Computed values

RbLi6(BO3)2F (#62) by DFT-r2SCAN => elastic constant (C44) 15.1 GPa, elastic constant (C55) 48.6 GPa, elastic constant (C66) 19.4 GPa